When an M-phase (P21/c) ZrO2 (001) film with 6 layers of metal ions and vacuum on both sides (2×1 cell, bare, 1 Ce_Zr per 54 Å² cell, dopants in the outermost cation layer) is calculated with one-shot HSE06 on r2SCAN+rVV10 orbitals and geometries (remark: the same calculation in r2SCAN+rVV10 missed its lab check), the Ce segregation energy from the middle of the slab, negative values favourable is -0.888 eV per Ce.